First-principles data

PBE run on KLuAg₈Sb₄ (C2/m, no. 12) finished: mean distance from the K site to its 12 nearest neighbours = 3.458 Å